Calculated properties

| formula | space group | system | theory | calculated minimum direct band gap [eV] | experiment |
|---|---|---|---|---|---|
| LaY2LuO6 | P3m1 | - | hybrid DFT (HSE06) | 5.836 | - |
| SbRhF6 | R-3, no. 148 | - | PBEsol+SOC | 1.425 | - |
| AgLi4NBr2 | R-3m, no. 166 | lattice fixed to that of NaLi4NBr2 | hybrid DFT (HSE06) | 1.537 | - |
| Sc3InS6 (scandium indium sulfide) | R3, no. 146 | - | DD-PBE0 | 2.712 | - |
| θ-Al2O3 | - | +2% isotropic strain within the (001) plane | CAM-B3LYP | 9.902 | unstrained Al2O3 (sapphire, R-3c): band gap = 8.86 eV (perpendicular orientation) |
| Rb4OBr2 | I4/mmm, no. 139 | - | optPBE-vdW | 0.386 | - |
| SbAsP6 | R3, no. 146 | - | hybrid DFT (HSE06) | 1.570 | - |
| Rb2SrCdCl6 | Fm-3m | on the lattice of Cs2SrCdCl6 | DFT (PBEsol) | 4.108 | - |